First-principles data

| Formula | Symmetry | Case | Theory | Remark | Result |
|---|---|---|---|---|---|
| titanium diboride | P6/mmm | In on the B site | DFT-r2SCAN | not checked against measurements; may not be converged with the cell's size | solution energy (against bulk In and bulk B) 8.73 eV |
| reaction HI* → H* + I* on Ir(111) precovered with 1.9 (Cp) per nm² | - | 1.61 nm² cell | rev-vdW-DF2 | the layer has a lower arrangement that the search missed; counts from the reactant's rearranged layer; the top may be too high, as its layer is in a higher form than the reactant's; the saddle is mainly another motion than the bond's breaking | I-H distance in the transition state (breaking bond) 1.69 Å; magnitude of the transition state's imaginary frequency (rigid slab) 224 cm-1; net Bader charge on the adsorbate in the transition state 0.15 e; zero-point correction to the forward barrier -0.02 eV |
| hexagonal La2O3 | P-3m1 | F on O's site next to a vacancy of O, charge -3, spin 1, on the O site with 6 La at a mean 2.73 Å and the O site with 4 La at a mean 2.39 Å, about C1 symmetry, nucleus: La with 6 O at 2.31 to 2.72 Å and 1 F at 2.95 Å, 3.83 Å from the atom with the most spin | DFT-HSE06 | the ground state is unsure | net spin on the atom (in its Voronoi cell) 0.158 electrons; net s spin on the atom (in its PAW sphere) 0.005 electrons; net p spin on the atom (in its PAW sphere) 0.011 electrons; net d spin on the atom (in its PAW sphere) 0.040 electrons; net f spin on the atom (in its PAW sphere) 0.016 electrons |
| a single Ti adatom at an A step (with a square microfacet) of Zr(0001) | - | - | transition-state theory on r²SCAN+rVV10 with PBEsol's prefactor | this method missed its lab check on barriers; functionals disagree on its spin; the slab's magnetism may be an artefact | rate per path of descending the step by a hop (25 °C) 0.058 s⁻¹; rate per path of descending the step by a hop (100 °C) 26 s⁻¹; rate per path of descending the step by a hop (250 °C) 27000 s⁻¹; rate per path of descending the step by a hop (400 °C) 1.3e+06 s⁻¹ |
| aqueous-phase reaction of OH⁻/N(CH3)4⁺ with the low-k OSG model cluster Si(OSiH3)2(OH)–CH3 that breaks the Si–C bond | - | 3 further explicit waters, etchant at 1 mol/L, its parts already together, associative path | ωB97M-V/C-PCM//B3LYP-D4 | this method missed its lab check; the change with temperature is unreliable; B3LYP-D4 and ωB97M-V disagree, so the saddle may be misplaced | log10 of the Eyring rate per bond in s⁻¹ (80 °C, 1 mol/L of preassociated etchant) -7.0 |
| non-crystalline In-Zn oxide of metal composition In:Zn = 2:1 | - | O atom (of a hydroxyl; neighbours In at 2.17 Å (which has 5 O), In at 2.19 Å (6 O); H at 0.991 Å; 0.99 Å from the defect) at interstitial H (charge +1; as a hydroxyl; nearest metals In at 2.4 Å, In at 2.7 Å, In at 2.8 Å, In at 2.9 Å and In at 3.3 Å), 1 eV broadening, energy scale calibrated to ZnO's measured peak | LAK with a full core hole on r²SCAN geometries | not checked against measurements; a learned potential made the glass | peak cross-section of the O K-edge absorption (1st of 2 peaks) 1.03 Mb; peak cross-section of the O K-edge absorption (2nd of 2 peaks) 1.05 Mb |
| gaseous LaH(OiPr)2⁺ | - | doublet, rearranged, cation of: hydridodiisopropoxolanthanum | ωB97X-D3(BJ) | - | zero-point energy 5.669 eV |
| Sn_Ga near the a-Al2O3/a-InGa3Zn2O8 interface | - | 6.3 Å into the amorphous InGa3Zn2O8 from interface 1, at a site bonded to 4 O, Fermi level at the VBM of amorphous InGa3Zn2O8, against grey Sn and α-Ga | HISS | one site in one model; a hybrid's energy for a metal is a doubtful reference; not checked against measurements | formation energy (charge +1) -1.57 eV |
| hydroxylated α-Al2O3(0001) (15.3 bridging OH nm⁻²) | - | reaction O-H* + SiH3Cl → O-SiH3* + HCl (first ligand exchange), 1.37 nm² cell | HSE06-D3(BJ)//r²SCAN+rVV10 | not checked against measurements | adsorption energy before reaction (negative if bound) -0.54 eV; reaction energy (from the separated reactants to the separated products) -0.09 eV; reaction energy (from the separated reactants to the separated products, at the best site found) -0.29 eV |
| reaction Al(iPr-amd)Cl2* → Al(iPr-amd)Cl* + Cl* on Al-terminated NiAl(100) | - | iPr-amd: N,N'-diisopropylacetamidinate | RPBE//rev-vdW-DF2 | this method puts whole depositions too far uphill | reaction energy (each species adsorbed separately) -0.55 eV |
| tungsten disilicide | I4/mmm | S at a vacancy trap on the Si sublattice, S next to 5 W and 9 Si, including the vacancy's formation, S taken from S2 gas, removed Si referred to the pure element | PBEsol on rescaled r²SCAN geometries | not checked against measurements; vacancy energies converge slowly with the cell's size in this crystal | solution energy (without zero-point energy) 1.04 eV; solution energy (with zero-point energy from r2SCAN) 1.07 eV |
| bare β-Si3N4(0001) | - | C atom (bonded to 3 H and N; C-N 1.49 Å; one of 7 alike) of intact adsorbed Sn(NMe2)4, coverage 0.67 per nm² | r²SCAN ΔSCF on r²SCAN+rVV10 geometries | its lab check passed, but had no case like this; the surface is metastable, as it has a lower form | core-level C 1s binding energy (from the vacuum level of the adsorbate-free surface, calibrated to one measured line) 291.53 eV |